DFT results

Calculations on ordered AlAs0.5Sb0.5 in No. 115 (-2% biaxial strain parallel to (001)) with MACE-MPA-0 (machine-learned potential) yield an energy relative to the unstrained cell of 5.111 meV/atom and a mean in-plane stress, positive in tension of -1.570 GPa.
With GGA-PBEsol, we obtain for a 2D sheet of O4PbSn3 (uniaxially strained by +2.4% along a shortest lattice vector) a transverse strain in the plane of -1.884 %.
With SevenNet-0+D3(BJ) (machine-learned potential), we obtain for ordered BaZr0.5Ti0.5O3 in No. 99 a formation energy of -3.29 eV/atom.
With GW (G0W0@LDA), we obtain for HfSSe in No. 156 (ε_biax = +3% in the (0001) plane, all other strains zero) a calculated smallest direct gap of 2.394 eV.